DFT results

crystal, space group, case, functional, remark, result
InGaZnO4, P2/m, "Li on Zn's site next to interstitial F, with its cations ordered, net spin 1 μB at charge -1 and 0 μB at charge -2", r2SCAN, the pair isn't bound at some charges; from an extrapolated curve; such values missed their lab check, structural relaxation energy of the q = -1 state from the atomic positions of the q = -2 state 0.57 eV; Huang–Rhys S of the final charge state -1 after a vertical transition at the geometry of charge state -2 21
monoclinic gallium(III) oxide, -, "Se(O) defect, at the O site with 3 Ga neighbors (average distance 1.91 Å), spin moment 1 μB in the +1 charge state and 0 μB in the 0 charge state", HISS, one charge is never the lowest (negative U); such values missed their lab check, structural relaxation energy of the q = +1 state from the atomic positions of the q = 0 state 1.05 eV; Huang–Rhys S of the final charge state +1 after a vertical transition at the geometry of charge state 0 34; effective vibrational energy ħΩ of the charge +1 state along the +1/0 configuration coordinate 25 meV; structural relaxation energy of the q = 0 state from the atomic positions of the q = +1 state 1.14 eV; Huang–Rhys S of the final charge state 0 after a vertical transition at the geometry of charge state +1 36; effective vibrational energy ħΩ of the charge 0 state along the +1/0 configuration coordinate 26 meV
β-silicon nitride, -, "C(Si)–Al(Si), net spin moment: 2 μB for charge +1, 1 μB for charge 0", HISS, the same atoms are lower as another defect; a lower electronic state was found; such values missed their lab check, structural relaxation energy of the q = +1 state from the atomic positions of the q = 0 state 0.93 eV; Huang–Rhys S of the final charge state +1 after a vertical transition at the geometry of charge state 0 16; effective vibrational energy ħΩ of the charge +1 state along the +1/0 configuration coordinate 51 meV; structural relaxation energy of the q = 0 state from the atomic positions of the q = +1 state 1.05 eV; Huang–Rhys S of the final charge state 0 after a vertical transition at the geometry of charge state +1 18; effective vibrational energy ħΩ of the charge 0 state along the +1/0 configuration coordinate 51 meV
h-boron nitride, P6₃/mmc, "Va(N) defect, net spin moment: 1 μB for charge 0, 0 μB for charge -1", DD-r²SCAN, such values missed their lab check, structural relaxation energy of the q = 0 state from the atomic positions of the q = -1 state 0.89 eV; Huang–Rhys S of the final charge state 0 after a vertical transition at the geometry of charge state -1 19; effective vibrational energy ħΩ of the charge 0 state along the 0/-1 configuration coordinate 42 meV; structural relaxation energy of the q = -1 state from the atomic positions of the q = 0 state 0.69 eV; Huang–Rhys S of the final charge state -1 after a vertical transition at the geometry of charge state 0 15; effective vibrational energy ħΩ of the charge -1 state along the 0/-1 configuration coordinate 39 meV